Calculated properties

LiAl2O2N (Pmc21) by r2SCAN+rVV10 -> self-trapping energy EST of a hole 0.19 eV, hole polaron level depth (ε_pol − E_VBM) 0.90 eV
Bi7Ge6SbO24 (R3) by DFT (r2SCAN) -> self-trapping energy EST of a hole 0.80 eV, hole polaron level depth (ε_pol − E_VBM) 1.75 eV
kyanite (Al2SiO5) (P-1) by DFT (r2SCAN) -> self-trapping energy EST of a hole 0.81 eV, hole polaron level depth (ε_pol − E_VBM) 2.27 eV
Cs2GaAlTi2O8 (P21) by DFT (r2SCAN) -> self-trapping energy EST of a hole 0.70 eV, hole polaron level depth (ε_pol − E_VBM) 1.74 eV
Sn(SeO3)2 (P-3) by r2SCAN+rVV10 -> self-trapping energy EST of a hole 0.59 eV, hole polaron level depth (ε_pol − E_VBM) 1.48 eV
Mg3Zn15Ge2F40 (P1) by DFT (r2SCAN) -> self-trapping energy EST of a hole 1.75 eV, hole polaron level depth (ε_pol − E_VBM) 3.30 eV
BaCHF2 (P-3) by r2SCAN+rVV10 (remark: no self-trapped carrier was found) -> self-trapping energy EST of a hole 0.00 eV
Mg5O4Te (Cmcm) by r2SCAN+rVV10 -> self-trapping energy EST of a hole 0.36 eV, hole polaron level depth (ε_pol − E_VBM) 1.19 eV
Na2S·5H2O (Cmcm) by r2SCAN+rVV10 -> self-trapping energy EST of a hole 0.65 eV, hole polaron level depth (ε_pol − E_VBM) 1.59 eV
NaAgP6O16 (P1) by r2SCAN+rVV10 -> self-trapping energy EST of a hole 0.97 eV, hole polaron level depth (ε_pol − E_VBM) 2.03 eV
Cd(OH)F (P212121) by r2SCAN+rVV10 -> self-trapping energy EST of a hole 0.51 eV, hole polaron level depth (ε_pol − E_VBM) 1.34 eV
GeSi2O6 (C2) by DFT (r2SCAN) -> self-trapping energy EST of a hole 0.76 eV, hole polaron level depth (ε_pol − E_VBM) 2.13 eV, STH level depth on oxygen 2.13 eV
Zn(OH)F (Pnma) by r2SCAN+rVV10 -> self-trapping energy EST of a hole 0.51 eV, hole polaron level depth (ε_pol − E_VBM) 1.65 eV
Zr4O6(OH)4·H2O (C2/c) by r2SCAN+rVV10 -> self-trapping energy EST of a hole 1.25 eV, hole polaron level depth (ε_pol − E_VBM) 2.98 eV, STH level depth on oxygen 2.98 eV
Hg2SO4 (P2/c) by r2SCAN+rVV10 -> self-trapping energy EST of a hole 0.10 eV, hole polaron level depth (ε_pol − E_VBM) 1.69 eV
KY(C2O4)2·4H2O (I41/a) by r2SCAN+rVV10 -> self-trapping energy EST of a hole 1.53 eV, hole polaron level depth (ε_pol − E_VBM) 3.82 eV
Al3F11 (P21/c) by DFT (r2SCAN) -> self-trapping energy EST of a hole 0.92 eV, hole polaron level depth (ε_pol − E_VBM) 1.98 eV
Cs8Na2In2OS7 (P1) by r2SCAN+rVV10 -> self-trapping energy EST of a hole 0.46 eV, hole polaron level depth (ε_pol − E_VBM) 1.26 eV
Cs2C2O4 (Pbam) by r2SCAN+rVV10 -> self-trapping energy EST of a hole 1.20 eV, hole polaron level depth (ε_pol − E_VBM) 3.03 eV
CsRb(SH)(SeH) (P21/m) by r2SCAN+rVV10 -> self-trapping energy EST of a hole 0.85 eV, hole polaron level depth (ε_pol − E_VBM) 2.26 eV
calcite CaCO3 by DFT (r2SCAN) -> self-trapping energy EST of a hole 0.92 eV, hole polaron level depth (ε_pol − E_VBM) 2.10 eV
Mg3ZnS4 (Pmn21) by DFT (r2SCAN) -> self-trapping energy EST of a hole 0.10 eV, hole polaron level depth (ε_pol − E_VBM) 1.50 eV
CaNb2O6 (P21/c) by DFT (r2SCAN) -> self-trapping energy EST of a hole 0.71 eV, hole polaron level depth (ε_pol − E_VBM) 1.96 eV
HfB2O5 (P21/c) by DFT (r2SCAN) -> self-trapping energy EST of a hole 0.72 eV, hole polaron level depth (ε_pol − E_VBM) 1.89 eV
TlY3F10 (Fm-3m) by DFT (r2SCAN) -> self-trapping energy EST of a hole 1.18 eV, hole polaron level depth (ε_pol − E_VBM) 2.92 eV
YAgF4 (P3) by DFT (r2SCAN) -> self-trapping energy EST of a hole 1.42 eV, hole polaron level depth (ε_pol − E_VBM) 2.96 eV
Rb17BaMg9OF35 (I4mm) by r2SCAN+rVV10 -> self-trapping energy EST of a hole 1.21 eV, hole polaron level depth (ε_pol − E_VBM) 2.42 eV
AlWO4F (C2/c) by DFT (r2SCAN) -> self-trapping energy EST of a hole 0.50 eV, hole polaron level depth (ε_pol − E_VBM) 1.54 eV
Tl6W2TeO18 (P21) by r2SCAN+rVV10 -> self-trapping energy EST of a hole 0.53 eV, hole polaron level depth (ε_pol − E_VBM) 1.50 eV
Ba3Nb2O7(O2) (Cm) by DFT (r2SCAN) -> self-trapping energy EST of a hole 1.30 eV, hole polaron level depth (ε_pol − E_VBM) 2.90 eV
Rb2GeCl4 (P21212) by r2SCAN+rVV10 -> self-trapping energy EST of a hole 0.92 eV, hole polaron level depth (ε_pol − E_VBM) 2.31 eV
Hf7O13(TeO3) (P1) by DFT (r2SCAN) -> self-trapping energy EST of a hole 0.82 eV, hole polaron level depth (ε_pol − E_VBM) 1.85 eV